{"compound": "AgIn5S8", "space_group": "P-42m", "method": "r²SCAN with spin–orbit coupling", "valence spin splitting [meV]": 0.00, "conduction spin splitting [meV]": 0.00}
{"compound": "CsI6ScSn", "space_group": "P312, No. 149", "method": "r²SCAN with spin–orbit coupling", "valence spin splitting [meV]": 180, "conduction spin splitting [meV]": 30}
{"compound": "O4Se3Y4", "space_group": "Amm2, No. 38", "method": "r²SCAN with spin–orbit coupling", "valence spin splitting [meV]": 0.00, "conduction spin splitting [meV]": 0.00, "conduction spin splitting coefficient α [eV Å]": 0.07}
{"compound": "FrLaS2", "space_group": "P6_3/mmc, No. 194", "method": "r²SCAN with spin–orbit coupling", "valence spin splitting [meV]": 0.00, "valence spin splitting coefficient α [eV Å]": 0.00, "conduction spin splitting [meV]": 0.00, "conduction spin splitting coefficient α [eV Å]": 0.00}
{"compound": "Na3Mg2SbO6", "space_group": "C2/m", "method": "r²SCAN with spin–orbit coupling", "valence spin splitting [meV]": 0.00, "valence spin splitting coefficient α [eV Å]": 0.00, "conduction spin splitting [meV]": 0.00, "conduction spin splitting coefficient α [eV Å]": 0.00}
{"compound": "BrLuMoO4", "space_group": "P-1, No. 2", "method": "r²SCAN with spin–orbit coupling", "valence spin splitting [meV]": 0.00, "valence spin splitting coefficient α [eV Å]": 0.00, "conduction spin splitting [meV]": 0.00, "conduction spin splitting coefficient α [eV Å]": 0.00}
{"compound": "CeCs2Li2O4", "space_group": "C2/m, No. 12", "method": "r²SCAN with spin–orbit coupling", "valence spin splitting [meV]": 0.00, "valence spin splitting coefficient α [eV Å]": 0.00, "conduction spin splitting [meV]": 0.00, "conduction spin splitting coefficient α [eV Å]": 0.00}
{"compound": "C15H16N4O4", "space_group": "C2221", "method": "r²SCAN with spin–orbit coupling", "valence spin splitting [meV]": 0.00, "conduction spin splitting [meV]": 0.00}
{"compound": "KTlSeO3", "space_group": "P-3m1", "method": "r²SCAN with spin–orbit coupling", "valence spin splitting [meV]": 0.00, "valence spin splitting coefficient α [eV Å]": 0.00, "conduction spin splitting [meV]": 0.00, "conduction spin splitting coefficient α [eV Å]": 0.00}
{"compound": "α-lead tetragermanate", "method": "r²SCAN with spin–orbit coupling", "valence spin splitting [meV]": 12, "conduction spin splitting [meV]": 0.00, "conduction spin splitting coefficient α [eV Å]": 0.05}
{"compound": "indium oxide fluoride", "space_group": "Pmmn, No. 59", "method": "r²SCAN with spin–orbit coupling", "valence spin splitting [meV]": 0.00, "valence spin splitting coefficient α [eV Å]": 0.00, "conduction spin splitting [meV]": 0.00, "conduction spin splitting coefficient α [eV Å]": 0.00}
{"compound": "C6H3Br3O2", "space_group": "P2_12_12_1, No. 19", "method": "r²SCAN with spin–orbit coupling", "valence spin splitting [meV]": 8, "valence spin splitting coefficient α [eV Å]": 0.12, "conduction spin splitting [meV]": 0.00}